Calculated properties

At the DFT-HSE06 level, LaTa3O9 (Pnma, No. 62) shows a ΔEf of -3.15 eV atom⁻¹.